Computed values

- aqueous-phase conversion of [Pt(NO3)(H2O)3]⁺ to [Pt(NO3)(OH)(H2O)2] with release of H⁺, ligand, in any protonation state: nitrate: PBE0-D3(BJ)/SMD//B3LYP-D4 with no outer waters and a literature proton hydration energy (remark: the same calculation in ωB97M-V/SMD missed its lab check; the method's mean absolute error on like measurements is 4.1 log units) dissociation constant (pKa, 25 °C) 0.5
- formation of neutral [Bi(C2H5O7P2)(H2O)4] from [Bi(C2H6O7P2)(H2O)6]⁺ in aqueous solution with release of H⁺ and 2 H2O, ligand, in any protonation state: 1-hydroxyethane-1,1-diphosphonate: ωB97M-V/SMD//B3LYP-D4 with no outer waters and a literature proton hydration energy (remark: this method missed its lab check; the method's mean absolute error on like measurements is 4.1 log units) dissociation constant (pKa, 25 °C) -2.1, ΔG° of reaction at 25 °C -11.8 kJ/mol
- aqueous-phase conversion of [Ba(HO2)(H2O)8]⁺ to [Ba(HO2)(OH)(H2O)6] with release of H2O and H⁺, ligand, in any protonation state: peroxide: ωB97M-V/SMD//B3LYP-D4 with no outer waters and a literature proton hydration energy (remark: this method missed its lab check; the method's mean absolute error on like measurements is 4.1 log units) dissociation constant (pKa, 25 °C) 16.4, ΔG° of reaction at 25 °C 93.9 kJ/mol
- [Sn(C6H4O2)(OH)2(H2O)2] = [Sn(C6H4O2)(OH)3(H2O)]⁻ + H⁺ in aqueous solution, ligand, in any protonation state: catecholate: DLPNO-CCSD(T)/CBS//B3LYP-D4 plus ωB97M-V/SMD solvation with no outer waters and a literature proton hydration energy (remark: the same calculation in ωB97M-V/SMD missed its lab check; the method's mean absolute error on like measurements is 4.4 log units) dissociation constant (pKa, 25 °C) 2.9
- the aqueous equilibrium [Ru(C5H7O2)(H2O)4]⁺ ⇌ [Ru(C5H7O2)(OH)(H2O)3] + H⁺, ligand, in any protonation state: acetylacetonate: PBE0-D3(BJ)/SMD//B3LYP-D4 with no outer waters and a literature proton hydration energy (remark: the same calculation in ωB97M-V/SMD missed its lab check; the method's mean absolute error on like measurements is 4.1 log units; a structure keeps a stray imaginary mode) dissociation constant (pKa, 25 °C) 12.9
- aqueous-phase conversion of [Ga(CH3N5)2(OH)2(H2O)2]⁺ to [Ga(CH2N5)(CH3N5)(OH)2(H2O)] with release of H2O and H⁺, ligand, in any protonation state: 5-aminotetrazolate: PBE0-D3(BJ)/SMD//B3LYP-D4 with no outer waters and a literature proton hydration energy (remark: the same calculation in ωB97M-V/SMD missed its lab check; the method's mean absolute error on like measurements is 4.1 log units) dissociation constant (pKa, 25 °C) 3.4
- deprotonation of [Ti(C3H3O4)2(OH)2(H2O)] in water to give [Ti(C3H2O4)2(OH)(H2O)]⁻, H2O and H⁺, ligand, in any protonation state: malonate: LC-ωPBE-D3(BJ)/SMD//B3LYP-D4 with no outer waters and a literature proton hydration energy (remark: the same calculation in ωB97M-V/SMD missed its lab check; the method's mean absolute error on like measurements is 4.1 log units) dissociation constant (pKa, 25 °C) -3.4
- the aqueous equilibrium [Au(C5H7O2)(H2O)] ⇌ [Au(C5H7O2)(OH)]⁻ + H⁺, ligand, in any protonation state: acetylacetonate: DLPNO-CCSD(T)/CBS//B3LYP-D4 plus ωB97M-V/SMD solvation with no outer waters and a literature proton hydration energy (remark: the same calculation in ωB97M-V/SMD missed its lab check; the method's mean absolute error on like measurements is 4.4 log units) dissociation constant (pKa, 25 °C) 9.3
- equilibrium [CeF5(H2O)2]⁻ ⇌ [CeF5(OH)]²⁻ + H2O + H⁺ in aqueous solution: ωB97M-V/C-PCM//B3LYP-D4 with no outer waters and a literature proton hydration energy (remark: the same calculation in ωB97M-V/SMD missed its lab check) dissociation constant (pKa, 25 °C) 8.0
- the aqueous equilibrium [Cr(C3H3O4)(H2O)4]²⁺ ⇌ [Cr(C3H2O4)(H2O)4]⁺ + H⁺, ligand, in any protonation state: malonate: PBE0-D3(BJ)/SMD//B3LYP-D4 with 12 explicit outer waters (remark: the same calculation in ωB97M-V/SMD missed its lab check; the method's mean absolute error on like measurements is 2.2 log units) dissociation constant (pKa, 25 °C) -2.3
- formation of neutral [Ba(C4H4O6)(H2O)6] from [Ba(C4H5O6)(H2O)8]⁺ in aqueous solution with release of H⁺ and 2 H2O, ligand, in any protonation state: L-tartrate: r²SCAN-D4/SMD//B3LYP-D4 with 12 explicit outer waters (remark: the same calculation in ωB97M-V/SMD missed its lab check; the method's mean absolute error on like measurements is 2.6 log units) dissociation constant (pKa, 25 °C) -1.2
- aqueous protolytic equilibrium [Pt(C2H3N3)(H2O)3]²⁺ ⇄ [Pt(C2H3N3)(OH)(H2O)2]⁺ + H⁺, ligand, in any protonation state: 1,2,4-triazole: r²SCAN-D4/SMD//B3LYP-D4 with 12 explicit outer waters (remark: the same calculation in ωB97M-V/SMD missed its lab check; the method's mean absolute error on like measurements is 2.6 log units) dissociation constant (pKa, 25 °C) 1.5
- formation of neutral [Ce(C2O4)(OH)(H2O)4] from [Ce(C2O4)(H2O)7]⁺ in aqueous solution with release of H⁺ and 2 H2O, ligand, in any protonation state: oxalate: PBE0-D3(BJ)/SMD//B3LYP-D4 with 12 explicit outer waters (remark: the same calculation in ωB97M-V/SMD missed its lab check; the method's mean absolute error on like measurements is 2.2 log units) dissociation constant (pKa, 25 °C) 4.7
- [Fe(C2H6O7P2)(H2O)4] = [Fe(C2H5O7P2)(H2O)4]⁻ + H⁺ in aqueous solution, ligand, in any protonation state: 1-hydroxyethane-1,1-diphosphonate: ωB97M-V/SMD//B3LYP-D4 with no outer waters and a literature proton hydration energy (remark: this method missed its lab check; the method's mean absolute error on like measurements is 4.1 log units) dissociation constant (pKa, 25 °C) 4.5, ΔG° of reaction at 25 °C 25.8 kJ/mol
- the aqueous equilibrium [Sc(C3H2O4)(H2O)4]⁺ + H2O ⇌ [Sc(C3H2O4)(OH)(H2O)4] + H⁺, ligand, in any protonation state: malonate: DLPNO-CCSD(T)/CBS//B3LYP-D4 plus ωB97M-V/SMD solvation with no outer waters and a literature proton hydration energy (remark: the same calculation in ωB97M-V/SMD missed its lab check; the method's mean absolute error on like measurements is 4.4 log units) dissociation constant (pKa, 25 °C) 7.5
- aqueous-phase conversion of [Ru(H2PO4)2(H2O)4]⁺ to [Ru(H2PO4)2(OH)(H2O)3] with release of H⁺, ligand, in any protonation state: phosphate: ωB97M-V/C-PCM//B3LYP-D4 with no outer waters and a literature proton hydration energy (remark: the same calculation in ωB97M-V/SMD missed its lab check) dissociation constant (pKa, 25 °C) -2.6